Simulation summary

Σ3 (111)[1-10] symmetric tilt CSL boundary in CsCl-type NiAl with Al substituted by Cu, most stable site, solute coverage of 1 atom per 0.57 nm² by r2SCAN => solute-to-nearest-Ni distance for the Cu solute 2.37 Å, solute-to-nearest-Al distance for the Cu solute 2.75 Å, net atomic charge of the Cu solute (Bader) -0.13 e, atomic volume of the Cu solute (Voronoi) 11.7 Å³